Calculated properties

Task: estimate the r²SCAN result for an O atom (neighbours Zn at 1.87 Å (which has 4 O), Zn at 1.94 Å (5 O), Zn at 2.01 Å (5 O), Ga at 2.06 Å (4 O); 3.72 Å from the defect) at interstitial H (charge -1; as H on metal; nearest metals Ga at 1.7 Å, In at 2.3 Å, Ga at 2.5 Å, Ga at 2.6 Å and Zn at 3.1 Å) in InGaZnO4 (amorphous, quench rate = 270 K/ps) (remark: not checked against measurements; a learned potential made the glass; usually not the lowest form at this charge; without the cell's charged background, about 0.2 eV higher per unit of positive charge; with the core hole its sign may differ).
Answer: initial-state contribution to the O 1s binding energy shift from the average over O atoms in the defect-free film -0.18 eV and initial-state O 1s core-level shift (CLS) from the same atom's binding energy in the pristine structure -0.65 eV